compound  case  method  remark  ¹⁷O QCC (C_Q) [MHz]
amorphous InGaZnO4 with a low mass density of 5.24 g cm⁻³  O atom (bonded to 1 In, 1 Ga and 1 Zn at 1.82 to 2.05 Å), undefected host, quenched structure no. 8  r²SCAN with semicore states  such values missed their lab check; a learned potential made the glass  5.84